Computed values

r2SCAN gives SrHfO3 (Cmcm) (remark: without LO-TO splitting) a highest Γ-point phonon frequency of 824 1/cm. HSE06 predicts that cesium tetrafluoroaluminate (CsAlF4) (P4/mmm) (on the lattice of RbAlF4) (remark: without LO-TO splitting) has a highest Γ-point phonon frequency of 708 1/cm. SevenNet-l3i5 (machine-learned potential) gives ZnCuNiY (R3m) (remark: without LO-TO splitting) a highest Γ-point phonon frequency of 220 1/cm. PBEsol predicts that Hg2Ga2O5 (R3m) (remark: without LO-TO splitting) has a highest Γ-point phonon frequency of 598 1/cm. PBEsol predicts that BiZnCsF6 (P312) (remark: without LO-TO splitting) has a highest Γ-point phonon frequency of 427 1/cm. PET-OMat-S (machine-learned potential) gives B3P2N (P3m1) (remark: without LO-TO splitting) a highest Γ-point phonon frequency of 1086 1/cm. optPBE-vdW gives ZrScN2 (P4/mmm) (-1.5% uniaxial strain along [110], other dimensions held) (remark: without LO-TO splitting) a highest Γ-point phonon frequency of 527 1/cm. PBEsol gives CuSbTe (Pmn21) (remark: without LO-TO splitting) a highest Γ-point phonon frequency of 182 1/cm. PET-OMat-S (machine-learned potential) predicts that ordered CsPbICl1.5Br0.5 (Amm2) (+1.8% shear strain between [100] and [001]) (remark: without LO-TO splitting) has a highest Γ-point phonon frequency of 205 1/cm. PBEsol predicts that SnCd2Ti (P4/mmm) (remark: without LO-TO splitting) has a highest Γ-point phonon frequency of 208 1/cm. PBEsol gives Ge2Sn4Se5Te (P3m1) (-1% biaxial strain in the (11-20) plane) (remark: without LO-TO splitting) a highest Γ-point phonon frequency of 170 1/cm. r2SCAN gives SnCu4Te4 (I-42m) (remark: without LO-TO splitting) a highest Γ-point phonon frequency of 186 1/cm.